Compound & Case & Theory & Remark & Reactant adsorption energy (negative if bound) [eV] \\
\hline
(101) face of α-cristobalite (SiO2) bearing 4.9 single silanols (≡Si–OH) per square nanometre & reaction O-AlMe(OH)* + H2O → O-Al(OH)2* + CH4 (co-reactant's ligand exchange; following O-H* + AlMe3 → O-AlMe2* + CH4 and then O-AlMe2* + H2O → O-AlMe(OH)* + CH4; the grafted Al is bonded to one O and one OH of the surface), lateral cell size 1.63 nm² & RPBE//r2SCAN+rVV10 & not checked against measurements; includes a rearrangement of the surface & -0.74 \\